DFT results

Task: estimate the r2SCAN+rVV10 result for AuTeBr7 (space group P-1).
Answer: formation enthalpy -0.28 eV per atom

Q: What does r2SCAN+rVV10 give for Ag₂TcBr₆ (space group R3̄, #148)?
A: The formation enthalpy is -0.52 eV per atom.

Task: estimate the r2SCAN result for CrVBO4 (space group Pnma).
Answer: formation enthalpy -2.46 eV per atom

Q: What does r2SCAN+U+rVV10 give for Sr₂CoO₃F (space group Fmm2, #42)?
A: The formation enthalpy is -2.69 eV per atom.